1. Sc4CN in P2/m, neutral vacant C site (VC), 24-atom cell: r²SCAN density of states within about 0.4 eV of the Fermi energy 0.796 states/eV per atom
2. BSe, neutral B vacancy in a sheet, 36-atom cell: TM (remark: doubtful) work function Φ 5.18 eV
3. CdSiAsP in I212121: r2SCAN+D4 effective mass of electrons 0.29 m0
4. (001) Pd6Cu2Ge surface in C2/m, 15.4 Å film: optB86b-vdW work function Φ 4.69 eV
5. (001) Mg4YPt2 surface in P42/mnm, 11.1 Å film: vdW-DF (remark: doubtful: it includes the strain energy of another functional's geometry) surface energy per unit area 1.15 J/m2
6. 2H-TaSe2, Se-site N (NSe), 1 in 16: r2SCAN+D3(BJ) (remark: doubtful: the cells may differ in a second way, such as a distortion that only some of them made, so their differences needn't come from the stated change) energy of substitution 0.70 eV
7. (010) Sc2Pt4AlSi surface in Amm2, 8.8 Å film: PBEsol work function Φ 4.15 eV
8. (010) Ca2AlBiO6 surface in P21/c, 5.6 Å film: TM CBM depth below vacuum 3.84 eV